compound & space group & functional & electronic density of states near the Fermi level (within about 0.2 eV) [states/eV per atom] & average band velocity magnitude at E_F [10⁵ m/s] & shear modulus (VRH average) [GPa] & E_VRH [GPa] & C11 [GPa] & C12 [GPa] \\
\hline
VAs2 & I4/mmm, #139 & DFT (PBEsol) & 0.629 & 5.257 & 72.26 & 184.3 & 257.1 & 76.15 \\